Simulation summary

According to DFT (r2SCAN), a free-standing 0.47 nm diameter [10-10] nanowire of Al3 Ni2 in #164 (wire stoichiometry Al5Ni4, 9 atoms in the 1D unit cell) has a share of the bulk's bonds lost in the ideal cut (bonds of up to 2.91 Å) of 47 % and a share of undercoordinated atoms in the ideal cut of 100 %.

According to DFT (r2SCAN), a free-standing 0.64 nm diameter [001] nanowire of ditantalum silicide in #140 (wire stoichiometry Ta6Si4, 10 atoms in the 1D unit cell) has a share of the bulk's bonds lost in the ideal cut (bonds of up to 3.16 Å) of 41 % and a share of undercoordinated atoms in the ideal cut of 100 %.